HSE06 on r2SCAN geometries run on amorphous Ga-Zn oxide (Ga:Zn = 1:2), O atom (neighbours Zn at 1.87 Å (which has 3 O), Zn at 1.88 Å (4 O), Zn at 1.98 Å (4 O); 2.46 Å from the defect) at interstitial H (charge 0; as a hydroxyl; nearest metals Ga at 2.4 Å, Zn at 2.5 Å, Ga at 2.6 Å, Zn at 2.7 Å and Zn at 2.8 Å) (remark: not checked against measurements; a learned potential made the glass; this form is never the stable one in HSE06) finished: isotropic ¹⁷O hyperfine coupling = -67.0 MHz, principal ¹⁷O hyperfine value (smallest in size) = -55.7 MHz, principal ¹⁷O hyperfine value (middle in size) = -56.3 MHz, principal ¹⁷O hyperfine value (largest in size) = -89.1 MHz
ωB97M-V//ωB97X-D3(BJ) run on ionizing collision of an electron with a free SeOF₄ molecule producing SeOF₃ + F⁺ + 2e (remark: not checked against measurements) finished: thermochemical threshold energy at 0 K = 20.44 eV